Simulation summary

When Cs2NaTa3O9 [P-3m1] is calculated with DFT-PBEsol, the ΔEf is -2.57 eV per atom.